First-principles data

compound  symmetry  system  functional  remark  result
(101) Rh<sub>2</sub>AgSn<sub>2</sub> surface  P4/mbm, #127  film 11.4 angstroms in thickness  r²SCAN+D3(BJ)-ATM  -  average DOS within approximately ±0.2 eV of the Fermi level 0.430 states/eV per atom
U2Pt2In  P42/mnm  (100) surface, 11.1 Å film  DFT (PBEsol)  -  average DOS within approximately ±0.2 eV of the Fermi level 2.240 states/eV per atom; spin polarization near E<sub>F</sub> 53.36 %; highest spin magnetic moment among all atomic sites 2.169 μB
PdSn  P63/mmc  (11-20) surface, 8.1 Å film  hybrid DFT (HSE06)  doubtful  average DOS within approximately ±0.2 eV of the Fermi level 0.436 states/eV per atom
Hf<sub>6</sub>GaP<sub>2</sub>  P-62m, #189  -  DFT (PBEsol)  -  average DOS within approximately ±0.2 eV of the Fermi level 0.264 states/eV per atom; VRH shear modulus G 84.18 GPa; Hill Young's modulus E<sub>H</sub> 212.8 GPa; elastic modulus C<sub>11</sub> 264.5 GPa; elastic modulus C<sub>12</sub> 99.61 GPa; elastic modulus C<sub>13</sub> 102.7 GPa
(101) In<sub>2</sub>AlTe<sub>4</sub> surface  I-42m, #121  film 5.7 angstroms in thickness  hybrid DFT (HSE06)  -  average DOS within approximately ±0.2 eV of the Fermi level 0.536 states/eV per atom
(11-20) Mg<sub>4</sub>Pt<sub>2</sub>GaGe surface  P-6m2, #187  film 4.4 angstroms in thickness  DFT (PBEsol)  -  average DOS within approximately ±0.2 eV of the Fermi level 0.612 states/eV per atom
Zr<sub>2</sub>Sn<sub>3</sub>S<sub>3</sub>Se<sub>7</sub>  Cm, #8  isolated sheet, 1-layer-thick film  rVV10  -  average DOS within approximately ±0.2 eV of the Fermi level 0.192 states/eV per atom
GeSi3C3Sn  Amm2  (010) surface, 6.9 Å film  optPBE-vdW  doubtful  average DOS within approximately ±0.2 eV of the Fermi level 0.424 states/eV per atom
(100) NbRhPtCu surface  I-4m2, #119  film 5.9 angstroms in thickness  r²SCAN+D3(BJ)+SOC  -  average DOS within approximately ±0.2 eV of the Fermi level 1.039 states/eV per atom
(11-20) Mn<sub>3</sub>Co<sub>3</sub>Si<sub>2</sub> surface  R3m, #160  film 5.9 angstroms in thickness  DFT (r2SCAN)  -  average DOS within approximately ±0.2 eV of the Fermi level 0.370 states/eV per atom; spin polarization near E<sub>F</sub> 22.86 %; highest spin magnetic moment among all atomic sites 3.932 μB
VO2  -  (110) film, about 13 Å thick, with Se for the outermost O  DFT (r2SCAN)  -  average DOS within approximately ±0.2 eV of the Fermi level 0.341 states/eV per atom; spin polarization near E<sub>F</sub> 92.41 %; highest spin magnetic moment among all atomic sites 1.199 μB
(001) NbAu<sub>2</sub> surface  I4/mmm, #139  film 12.1 angstroms in thickness  DFT (r2SCAN)  doubtful  average DOS within approximately ±0.2 eV of the Fermi level 0.758 states/eV per atom
(001) Ti<sub>4</sub>Pd<sub>4</sub>Zn surface  I4/mmm, #139  film 7.6 angstroms in thickness  r²SCAN+SOC  -  average DOS within approximately ±0.2 eV of the Fermi level 1.043 states/eV per atom
Co3Cu5  R-3m  (11-20) surface, 6.2 Å film  DFT (r2SCAN)  -  average DOS within approximately ±0.2 eV of the Fermi level 0.436 states/eV per atom; highest spin magnetic moment among all atomic sites 2.111 μB
Ta<sub>3</sub>In  -  slab model of the (110) surface, roughly 7 angstroms thick  mBEEF  -  average DOS within approximately ±0.2 eV of the Fermi level 0.933 states/eV per atom
(100) BaIr<sub>2</sub>Sn<sub>2</sub> surface  P4/nmm, #129  film 6.8 angstroms in thickness  DFT (r2SCAN)  -  average DOS within approximately ±0.2 eV of the Fermi level 0.478 states/eV per atom